DFT results

| Crystal | Symmetry | Functional | Volume [Å3/atom] |
|---|---|---|---|
| SrSc4Ni5 | No. 123 | MACE-MPA-0 (machine-learned potential) | 17.4 |
| Ti2Rh2ZnCu | No. 12 | PET-OMat-S (machine-learned potential) | 14.7 |
| ZrPd2O6 | No. 162 | PBEsol | 11.2 |
| Li6Ac2As3P | No. 8 | PET-OMat-S (machine-learned potential) | 20.2 |